DFT results

Task: estimate the PET-OMAD-S (machine-learned potential) result for orthorhombic TiHf2TaSi4 (space group No. 47).
Answer: formation energy from the elements -0.48 eV atom⁻¹